Calculated properties

[the RPA on two polymorphs] cubic ZnAl2Se4 (Fd-3m): random-phase approximation (RPA) correction to the energy with respect to the initial structure = 0.0 meV atom⁻¹, energy above the starting polymorph (RPA) = 0.0 meV atom⁻¹
[the RPA on two polymorphs] monoclinic KCN (Cc): random-phase approximation (RPA) correction to the energy with respect to the initial structure = 0.0 meV atom⁻¹, energy above the starting polymorph (RPA) = 0.0 meV atom⁻¹, RPA lowering of the energy relative to the starting structure = 0.0 meV atom⁻¹
[the RPA on two polymorphs] orthorhombic-I ZrO2 (Pbca): random-phase approximation (RPA) correction to the energy with respect to the initial structure = 0.0 meV atom⁻¹, energy above the starting polymorph (RPA) = 0.0 meV atom⁻¹
[the RPA on two polymorphs] hexagonal-diamond Ge (P63/mmc): random-phase approximation (RPA) correction to the energy with respect to the initial structure = 0.0 meV atom⁻¹, energy above the starting polymorph (RPA) = 0.0 meV atom⁻¹
[the RPA on two polymorphs] monoclinic Bi2ZnTiO6 (Cm): random-phase approximation (RPA) correction to the energy with respect to the initial structure = 0.0 meV atom⁻¹, energy above the starting polymorph (RPA) = 0.0 meV atom⁻¹
[the RPA on two polymorphs] hexagonal TbH3: random-phase approximation (RPA) correction to the energy with respect to the initial structure = 0.0 meV atom⁻¹, energy above the starting polymorph (RPA) = 0.0 meV atom⁻¹
[the RPA on two polymorphs] orthorhombic Ca2SnS4 (Cmmm): random-phase approximation (RPA) correction to the energy with respect to the initial structure = 0.0 meV atom⁻¹, energy above the starting polymorph (RPA) = 0.0 meV atom⁻¹, RPA lowering of the energy relative to the starting structure = 0.0 meV atom⁻¹